{"formula": "orthorhombic Cu5AuSn2", "sg": "Amm2, #38", "case": "Sn_{Cu}[0] center (site 3 of 3), 32-atom supercell", "xc": "r2SCAN", "density of states within about 0.4 eV of the Fermi level [states/eV per atom]": 0.253}
{"formula": "AlIn2Ga9N12", "sg": "Cm", "xc": "GFN1-xTB (tight binding)", "longitudinal speed of sound in a polycrystal [km/s]": 5.376, "transverse speed of sound in a polycrystal [km/s]": 2.922, "elastic Debye temperature [K]": 407.5}
{"formula": "tetragonal Li2MnCoAs2", "sg": "P-4m2, #115", "xc": "PBE", "remark": "doubtful", "magnetic moment [μB per atom]": 0.28}
{"formula": "orthorhombic WMo", "sg": "Cmmm, #65", "case": "(100) slab, d_slab = 6.3 Å", "xc": "SevenNet-0 (machine-learned potential)", "surface energy [J/m²]": 4.22}
{"formula": "6H-SiC", "case": "Va_{C}[0] center (site 1 of 3), 48-atom supercell", "xc": "HSE06@PBE", "calculated widest gap near the Fermi level [eV]": 1.423, "calculated gap between filled and empty levels [eV]": 0.403, "experiment": "undoped SiC (6H, P63mc): band gap 3.0 eV (300 K, indirect)"}
{"formula": "rhombohedral Cd2Zn3S3Se2", "sg": "R3m, #160", "case": "(11-20) slab, d_slab = 8.0 Å", "xc": "LDA", "remark": "doubtful: it includes the strain energy of another functional's geometry", "surface energy [J/m²]": 0.48}
{"formula": "trigonal Mg3HgSTe3", "sg": "P3m1, #156", "case": "(11-20) slab, d_slab = 11.1 Å", "xc": "PW91", "ionization energy [eV]": 5.28}
{"formula": "orthorhombic LaTiNO2", "sg": "I212121, #24", "case": "Y_{La} center, sublattice concentration 1/6", "xc": "HSE06", "calculated widest gap near the Fermi level [eV]": 2.530, "calculated gap between filled and empty levels [eV]": 2.530}
{"formula": "orthorhombic Mg2Y4Ni2CuAg", "sg": "Amm2, #38", "xc": "PBE", "volume [Å³ per atom]": 21.8}
{"formula": "tetragonal HfO2", "sg": "P42/nmc, #137", "case": "(100) slab, d_slab = 3.6 Å", "xc": "PBEsol", "mean distance to the nearest neighbour [Å]": 1.981, "distance between the film's outermost nuclei [Å]": 1.883, "shortest distance between two atoms [Å]": 1.981}
{"formula": "monoclinic HfZrSe2Te2", "sg": "P2/m, #10", "case": "free-standing 2D crystal, 2-layer slab", "xc": "rev-vdW-DF2", "remark": "doubtful", "work function [eV]": 4.84}
{"formula": "trigonal TiNbAlC", "sg": "P-3m1, #164", "case": "(10-10) slab, d_slab = 13.3 Å", "xc": "PBEsol", "surface energy [J/m²]": 2.99}
{"formula": "Heusler LuAu2In", "xc": "PBE", "density of states within about 0.4 eV of the Fermi level [states/eV per atom]": 0.387}
{"formula": "tetragonal HfTi2N2O", "sg": "I4mm, #107", "xc": "SevenNet-0 (machine-learned potential)", "formation energy [eV per atom]": -1.99}
{"formula": "hexagonal antiperovskite Ba3NSb", "xc": "PBE", "remark": "doubtful", "mean electronic relative permittivity": 10.54, "long-wavelength refractive index (mean over directions)": 3.247}
{"formula": "monoclinic SnPtS4", "sg": "P2/m, #10", "case": "free-standing 2D crystal, 2-layer slab", "xc": "vdW-DF-cx", "ionization energy [eV]": 6.14}
{"formula": "trigonal CdZnTe2", "sg": "P3m1, #156", "case": "(11-20) slab, d_slab = 6.6 Å", "xc": "HSE06", "ionization energy [eV]": 5.95}
{"formula": "orthorhombic Na2SeO4", "sg": "Fddd, #70", "case": "(010) slab, d_slab = 10.4 Å", "xc": "r2SCAN", "mean distance to the nearest neighbour [Å]": 1.837, "distance between the film's outermost nuclei [Å]": 9.594, "shortest distance between two atoms [Å]": 1.635}
{"formula": "rock-salt InAs", "sg": "Fm-3m, #225", "case": "(001) slab, d_slab = 14.4 Å", "xc": "LDA", "remark": "doubtful: it includes the strain energy of another functional's geometry", "surface energy [J/m²]": 0.53, "experiment": "InAs (F-43m): surface energy 0.43 J/m² (single crystal, (110) face, indentation)"}
{"formula": "monoclinic HfTi2NbSi8", "sg": "Pm, #6", "xc": "r2SCAN", "density of states within about 0.4 eV of the Fermi level [states/eV per atom]": 0.339}
{"formula": "orthorhombic Al2BN3", "sg": "Cmc21, #36", "xc": "PBEsol+D3(BJ)", "calculated smallest direct gap [eV]": 4.763}
{"formula": "cubic SnS2", "sg": "Fd-3m, #227", "case": "(001) slab, d_slab = 7.9 Å", "xc": "PBE", "mean distance to the nearest neighbour [Å]": 2.541, "distance between the film's outermost nuclei [Å]": 5.759, "shortest distance between two atoms [Å]": 2.491}
{"formula": "orthorhombic Ga2AlAs2Sb", "sg": "Imm2, #44", "xc": "PET-OMAD-S (machine-learned potential)", "volume [Å³ per atom]": 24.7}
{"formula": "L10 MnGa", "sg": "P4/mmm", "case": "(110) surface, 7.5 Å film", "xc": "LDA", "mean distance to the nearest neighbour [Å]": 2.526, "distance between the film's outermost nuclei [Å]": 5.862, "shortest distance between two atoms [Å]": 2.490}